crystal  system  functional  remark  result
MgSiO3 in the amorphous state  reaction Si-O + NH3 → Si-NH2 + H-O of one molecule with one Si-O bond, Si–O scission at a site chosen as representative, 1.61 Å bond, target Si bound to 4 O, leaving-group O shared by 1 Si and 3 Mg at 82°, 99° and 113° to the cleaved bond  PBE0-D3(BJ) on r2SCAN+rVV10 geometries  barely checked against measurements; a learned potential made the glass; other bonds change too; probably about 0.2 eV too low, to judge by coupled cluster on molecules; the search is unsure in glasses with a metal; includes the molecule's move from another atom, where it may react more easily; the attacked bond doesn't fully break  reaction barrier measured from the molecule's most stable state beside the bond 1.64 eV
an isolated pair of neutral C and Zn atoms  lowest electronic state found, head-on collision, by centre-of-mass energy  scalar-relativistic ωB97M-V  not checked against measurements  internuclear separation at closest approach for E = 1 eV 1.524 Å; internuclear separation at closest approach for E = 3 eV 1.407 Å; internuclear separation at closest approach for E = 10 eV 1.209 Å; internuclear separation at closest approach for E = 30 eV 0.981 Å; internuclear separation at closest approach for E = 100 eV 0.726 Å; internuclear separation at closest approach for E = 300 eV 0.535 Å